At the r2SCAN-L level, B2 CoHf shows a net magnetic moment μ of 0.48 Bohr magnetons per atom.